RPBE + harmonic transition-state theory on rescaled r2SCAN geometries and vibrations gives C interstitial migration in VSi2 in P6222, no. 180 (transport along [001], the axis of lowest mobility) (remark: not checked against measurements; reaching this path from the most stable site may cost more) a common logarithm of the diffusion constant in m² s⁻¹ at 100 °C of -21.2, a common logarithm of the diffusion constant in m² s⁻¹ at 400 °C of -14.3, a common logarithm of the diffusion constant in m² s⁻¹ at 800 °C of -11.1, an Arrhenius activation energy E_a of diffusion at 400 °C of 1.15 eV and a log₁₀[D₀/(m² s⁻¹)] at 400 °C of -5.7.

DFT-HSE06 predicts that a near-interface Si dangling-bond defect backed by one Si and two O in SiO2 on Si(111) (1.4 Å into the amorphous SiO2 from interface 1, total charge 0, reaction: Si-H → H in one of that atom's back bonds) (remark: one path at one site in one model; the bonds that change differ from those named; this method missed its lab check) has a forward activation energy of 2.73 eV, a reverse reaction barrier of 0.74 eV and an energy change of the reaction (products minus reactants) of 1.99 eV.

HSE06 on r2SCAN geometries gives an O atom (bonded to 3 Ga; 3.81 Å from the defect) at interstitial H (charge -1; as a hydroxyl; nearest metals Ga at 2.4 Å, Ga at 2.5 Å, Ga at 2.9 Å, Ga at 3.0 Å and Ga at 3.2 Å) in amorphous Ga-Zn oxide (Ga:Zn = 5:1) (remark: such values missed their lab check; a learned potential made the glass; metals trap two of the electrons; includes a lasting rearrangement of the glass) a ¹⁷O NMR quadrupolar coupling parameter C_Q of 5.09 MHz.

r2SCAN+rVV10 predicts that the ligand transfer F* + Al(C2H5)3 → C2H5* + AlF(C2H5)2, which hands C2H5 to a top Si atom (originally bonded to 3 O and 1 F) on a-SiO2 with an areal fluorine density of 4.1×10¹⁴ cm⁻² (A = 1.45 nm² per surface cell) (remark: this method missed its lab check on barriers; a higher saddle may lie on the way; one patch of a glass that a learned potential made; the surface is metastable, as it has a lower form) has a barrier height measured from the adsorbed state of 0.88 eV, a saddle-point energy relative to the separated reactants of 0.15 eV and a reverse activation energy from the adsorbed products of 1.34 eV.

DFT-r2SCAN predicts that Fe at an interstitial site in cubic CdS in F-43m, no. 216 has a shortest Fe–S separation, defect charge +3 of 2.32 Å, a shortest Fe–S separation, defect charge +2 of 2.39 Å and a shortest Fe–S separation, defect charge +1 of 2.25 Å.

r2SCAN ΔSCF on r2SCAN+rVV10 geometries predicts that a surface O atom (bonded to H and 2 La, and to Zn of the adsorbate; level with the adsorbate-free surface's top heavy atom; one of 3 alike) beside the adsorbed product of the step O-H* + ZnEt2 → O-ZnEt* + C2H6 on (0001) face of hexagonal-phase La2O3 after hydroxylation, with OH at an areal density of 10.0 nm⁻² (surface coverage 0.83 nm⁻²) (remark: its lab check passed, but had no case like this; one of several forms of this termination; the surface is metastable, as it has a lower form; the substrate's O line converged slowly; the product may have lower forms) has an initial-state part of BE(O 1s) − BE(substrate O 1s) of 1.49 eV.

optB88-vdW//rev-vdW-DF2 predicts that the reaction Ru(C6H6)(chd)* → Ru(C6H6)* + chd* on Al-terminated RuAl(100) precovered with 1.9 CH3CH(CH2)CH3 per nm² (1.61 nm² cell, chd: 1,3-cyclohexadiene) (remark: the same calculation in rev-vdW-DF2 missed its lab check on clean surfaces' barriers; no saddle, and the path may rise further) has a forward barrier on the proposed reaction coordinate, measured from the adsorbed reactant of 2.81 eV and an E_max(proposed path) − E(gas-phase reactant) of 1.83 eV.

detailed balance with unit sticking on r2SCAN+rVV10//rev-vdW-DF2 predicts that the cyclic fragment cyclo[CH2CH2CH2CH2CH2CH2] adsorbed at the Si/Ti-terminated (131) facet of C54-TiSi2, with a < b < c (remark: the same calculation in rev-vdW-DF2 missed its lab check on binding energies) has a common logarithm of the desorption rate coefficient k_des in s⁻¹ at 200 °C of 7.1, a common logarithm of the desorption rate coefficient k_des in s⁻¹ at 300 °C of 8.6 and a common logarithm of the desorption rate coefficient k_des in s⁻¹ at 400 °C of 9.6.

optB88-vdW//rev-vdW-DF2 gives the reaction AlH2(iPr-amd)* → AlH2* + iPr-amd* on Al/Cu-terminated η2-CuAl(001) (axes b < c < a) (iPr-amd: N,N'-diisopropylacetamidinate) (remark: this method puts whole depositions too far uphill) a surface reaction energy ΔE, each adsorbate in its own cell of -0.10 eV.

DFT-r2SCAN gives an In atom (bonded to 4 O; to 5 O without the defect; 2.67 Å from the defect) at an O vacancy holding one H (charge -1; as H on metal; the missing O was bonded to 3 In and 1 Zn; nearest metals In at 2.0 Å, In at 2.0 Å, Zn at 2.3 Å, In at 2.7 Å and Zn at 3.2 Å) in a-In–Ga–Zn–O with cation ratio In:Ga:Zn = 4:2:3 (remark: such values missed their lab check, which had only other elements; a learned potential made the glass; it may ionize in a larger cell; metals trap two of the electrons, and in HSE06 such forms are almost never as stable as charge +1; the sign means little, as η is near 1) a nuclear quadrupole interaction constant C_Q(¹¹⁵In) of -106 MHz and an asymmetry η_Q of the quadrupole coupling tensor of 0.99.

PBE0-D3(BJ)/SMD//B3LYP-D4 with 12 explicit outer waters predicts that the aqueous half-reaction [Cu(C2H3O2)3(H2O)2]⁻ + e⁻ ⇌ [Cu(C2H3O2)3]²⁻ + 2 H2O (ligand, in any protonation state: acetate) (remark: the method's mean absolute error on like measurements is 0.19 V) has a standard reduction potential vs. SHE of 0.04 V.

harmonic transition-state theory on r2SCAN+rVV10//rev-vdW-DF2 gives the bond-breaking step CH3CH(CH3)OH* → CH3CH(CH3)O* + hydrogen adatom on rhodium (111) with a preadsorbed PF3 density of 3.0 nm⁻² (lateral cell area: 1.01 nm²) (remark: the same calculation in rev-vdW-DF2 missed its lab check on clean surfaces' barriers; any barrier to entering the layer is left out; the slab's lower magnetic state isn't used; may be too fast, as any rise to the separated fragments isn't counted) a log10 of the probability of reaction per impinging gas molecule at 300 °C, provided the layer does not block it of -0.4.